When Ca2V3O8 in C2/m is calculated with r2SCAN+U (remark: without LO-TO splitting), the highest phonon wavenumber at q = 0 (without LO–TO splitting) is 718 1/cm.